Simulation summary

With PBEsol, we obtain for GeSbAs2 [Cm] a mean bond length between the Ge site and its 5 nearest neighbours of 2.693 angstrom.
With PBEsol, we obtain for ZrTiSi [I4/mmm] a directionally averaged resistivity–mean free path product of 11.15 10⁻¹⁶ Ω m², a ρλ perpendicular to the c-axis of 11.21 10⁻¹⁶ Ω m², a ρ_0 × λ (∥ c) of 11.03 10⁻¹⁶ Ω m², a total energy with respect to the P-62m structure of 25.40 meV atom⁻¹ and a ν_VRH of 0.288.
With PBEsol, we obtain for the Zr-Nb-Mo-Ir compound ZrNbMoIr [F-43m, #216] an elastic stiffness constant C44 of 82.42 GPa, a Drude ħω_p (rms average over x, y and z) of 3.676 eV, a directionally averaged resistivity–mean free path product of 19.77 10⁻¹⁶ Ω m², a ν_VRH of 0.307, a polycrystalline P-wave velocity of 5.537 km s⁻¹ and a speed of sound (shear waves, polycrystal) of 2.921 km s⁻¹.
Calculations on VZr2S3Se3 [P3m1, #156] with HSE06 (remark: doubtful: it includes the strain energy of another functional's geometry) yield a formation energy per atom of -1.4 eV/atom.
Calculations on the magnesium cadmium mercury telluride MgCd3Hg2Te6 [P3m1, #156] (+3.6% strain along [1-100], no Poisson relaxation) with r2SCAN+D4 yield a calculated min. direct gap of 0.332 eV.
With PBEsol, we obtain for the cesium lead oxide Cs2Pb2O3 [R-3m, #166] a formation energy per atom of -1.3 eV/atom.
Calculations on Be2Cd2STe3 [Pmm2, #25] with r²SCAN yield a formation energy per atom of -0.5 eV/atom.
Calculations on CuBS2 [I-42d, #122] (ε_biax = +2.25% in the (100) plane) with PBEsol yield a V/N of 14 Å3/atom.
Calculations on potassium fluoroselenite [P21/m, #11] (+1.6% strain along [100], no Poisson relaxation) with GW (G0W0 from r2SCAN) yield a calculated min. direct gap of 7.189 eV.
Calculations on Be2ZnCdSe4 [Pm] with optPBE-vdW yield a V/N of 22 Å3/atom.
With r²SCAN, we obtain for the rubidium lithium yttrium chloride RbLi2YCl6 [R-3, #148] (under +5.4% shear between [0001] and [1-100]) a lowest zone-centre optic mode frequency (negative when imaginary) of 38.27 cm^-1.
With r²SCAN, we obtain for VB2 [R-3m] (+1.6% uniaxial strain along [0001], other dimensions held) (remark: without LO-TO splitting) a highest phonon wavenumber at q = 0 (without LO–TO splitting) of 985 cm^-1.